diamond cubic Si in Fd-3m, N on Si's site next to Zn on Si's site, charge -1 by r2SCAN (remark: such values missed their lab check; one k-point can split like atoms by about 0.3 eV; the frozen core may make Si's shifts 10 to 20% too large) -> initial-state Si 2p BE shift vs. pristine bulk (one atom, 2.5 Å from defect center) 0.74 eV, average change in silicon 2p binding energy from its perfect-crystal value for 2 atoms 2.6 Å from the defect center (initial-state approximation) 0.76 eV, average change in silicon 2p binding energy from its perfect-crystal value for 3 atoms 3.1 Å from the defect center (initial-state approximation) -0.93 eV, average change in silicon 2p binding energy from its perfect-crystal value for 5 atoms 3.8 Å from the defect center (initial-state approximation) -0.11 eV, average change in silicon 2p binding energy from its perfect-crystal value for 2 atoms 4.1 Å from the defect center (initial-state approximation) -0.41 eV, average change in silicon 2p binding energy from its perfect-crystal value for 3 atoms 4.7 Å from the defect center (initial-state approximation) -0.22 eV